DFT results

Q: What does r2SCAN + Boltzmann transport give for thin melt-and-quench SiO$_2$ overlayer on the (110) surface of CsCl-type ScAl (layer of 40 atoms per nm², mean of 2 samples, 128 Å² surface cell) (remark: this method missed its lab check on pure metals; a learned potential made the layer; the bare face reconstructs in this cell)?
A: The 1 − p, with p the Fuchs specularity parameter (0 for specular reflection) is 0.423, the surface-scattering contribution to the resistivity–thickness product per surface, thick-film limit, averaged over current directions is 15.94 μΩ cm nm, the resistivity size-effect coefficient per surface, Δρ × t, thick-film limit, transport along [001] is 14.71 μΩ cm nm and the resistivity size-effect coefficient per surface, Δρ × t, thick-film limit, transport along [1$\bar{1}$0] is 17.13 μΩ cm nm.